Simulation summary

crystal & space group & system & method & result \\
\hline
In2Ga2NSb3 & Pmm2 & - & HSE & max. Γ phonon freq. (computed cell) 507.1 cm⁻¹ \\
ZrCaB₄ & P6/mmm & - & HSE & mean atomic volume 11.1 A^3/atom \\
Hf3TaCN3 & Pm-3m & on the lattice of Hf3ZrCN3 & AM05 & D(E) averaged from about 0.2 eV below to about 0.2 eV above EF 0.302 states/eV per atom \\
bismuth scandium oxide & R3c & on the lattice of BiGaO3 & DD-RSH-CAM & theoretical direct band gap 4.825 eV \\
TiCd₂O₄ & C2/m & - & HSE & theoretical electronic band gap 3.47 eV \\
AlAg₄Ti & Cmmm & - & r²SCAN & D(E) averaged from about 0.2 eV below to about 0.2 eV above EF 0.380 states/eV per atom \\
Au₃PS₄ & P-43m & - & r²SCAN & mean atomic volume 21.1 A^3/atom \\
Al₂Ga₂InAs₅ & Cm & - & HSE & theoretical direct band gap 1.557 eV \\